Task: estimate the PBEsol result for RuNi$_2$Sn [Fm-3m, no. 225].
Answer: enthalpy of formation 0.1 eV per atom

Task: estimate the PBEsol result for ScInO$_3$ [R-3, no. 148].
Answer: enthalpy of formation -2.6 eV per atom

Task: estimate the optB88-vdW result for SbSeS [C2/m].
Answer: enthalpy of formation -0.3 eV per atom

Q: What does PBE+U give for NaNiSnO$_4$ [Pmc2$_1$, no. 26]?
A: The enthalpy of formation is -1.6 eV per atom.

Task: estimate the PBEsol result for Ba$_2$TiSnO$_6$ [P4/mmm, no. 123].
Answer: enthalpy of formation -2.8 eV per atom

Task: estimate the SevenNet-l3i5 (machine-learned potential) result for Ti$_3$SiO$_8$ [P2/m, no. 10].
Answer: enthalpy of formation -2.9 eV per atom

Task: estimate the PBEsol+D3(BJ) result for ordered Sn$_{0.5}$Si$_{0.5}$O$_2$ [P-6m2, no. 187] (remark: doubtful: it includes the strain energy of another functional's geometry).
Answer: enthalpy of formation -2.0 eV per atom

Q: What does MACE-MPA-0 (machine-learned potential) give for ordered Ba$_{0.5}$Sr$_{0.5}$ZrO$_3$ [Amm2, no. 38]?
A: The enthalpy of formation is -3.4 eV per atom.